DFT results

At the DFT (r2SCAN) level, Ba2AuZn2 (space group C2/m) shows a bare plasma frequency ωpl of 2.80 eV, a root-mean-square Fermi velocity of 3.60 ×10⁵ m/s, an electrical resistivity times electron MFP of 24.6 ×10⁻¹⁶ Ω m², a minimum plasma energy ħω_p of 2.22 eV, a max. plasma freq. of 3.06 eV and a ρλ product along the best axis of 21.3 ×10⁻¹⁶ Ω m².